Calculated properties

crystal, space group, system, method, remark, result
Zn4Se3S, I-42m, -, r²SCAN+rVV10, -, formation energy -0.86 eV/atom
Ca4Al6O12Te, I-43m, (321) surface, r2SCAN meta-GGA, may be polar, surface energy 1.35 J/m2
zircon-type dysprosium arsenate, -, -, Boltzmann equation in the hybrid HSE06, -, "share of the lattice thermal conductivity that is tunnelling between modes at 300 K by the Boltzmann equation in HSE06 2.89 %; ratio of the best direction's lattice thermal conductivity to the worst's at 300 K by the Boltzmann equation in HSE06 1.33; lattice thermal conductivity in HSE06 at 300 K in the worst direction 9.00 W/(m K); mean width of the phonons, as a share of their frequency, at 300 K by the Boltzmann equation in HSE06 1.31 %; mean lattice thermal conductivity at 300 K by the Boltzmann equation in HSE06 10.01 W/(m K)"
CsGdS₄, P4/nbm, temperature: 300, HSE06 hybrid DFT, -, share of the heat-carrying phonons' scattering that is by four-phonon collisions at 300 K by the Boltzmann equation in HSE06 11.0 %; free path beyond which half of the heat is carried at 300 K by the Boltzmann equation in HSE06 15.6 nm
HoAu₃Al₇, R3̄c, (101̄0) slab, r²SCAN+rVV10, -, work function 4.22 eV
Ag₂MgGeSe₄, I4̄, -, "AMSET without the carriers' screening of phonons (r²SCAN's bands fitted to HSE06's, with spin-orbit coupling)", -, mobility of holes at 300 K by AMSET 28 cm²/(V s); peak power factor with holes at 300 K by AMSET 4.7 μW/(cm K²); Seebeck coefficient with 10¹⁹ holes per cm³ at 300 K by AMSET 288 μV/K; peak figure of merit with holes at 300 K for an assumed lattice 0.11; mobility of holes at 300 K by AMSET along the second-best axis 21 cm²/(V s); rate at which polar phonons scatter holes in the pure crystal at 300 K 66.6 per ps
CaSn₄Te₅, Immm, temperature: 300, r²SCAN+rVV10, -, lattice thermal conductivity along c at 300 K by the Boltzmann equation in r2SCAN 0.87 W/(m K)
LiAlSnSe₄, I4̄, -, r²SCAN+rVV10, -, lattice thermal conductivity along a at 300 K by the Boltzmann equation in r2SCAN 3.95 W/(m K); lattice thermal conductivity along b at 300 K by the Boltzmann equation in r2SCAN 3.95 W/(m K); lattice thermal conductivity along c at 300 K by the Boltzmann equation in r2SCAN 6.27 W/(m K); free path beyond which half of the heat is carried at 300 K by the Boltzmann equation in r2SCAN 61.2 nm; mean lattice thermal conductivity with one isotope of each element at 300 K by the Boltzmann equation in r2SCAN 4.86 W/(m K); share of the heat-carrying phonons' scattering that is by four-phonon collisions at 300 K by the Boltzmann equation in r2SCAN 9.1 %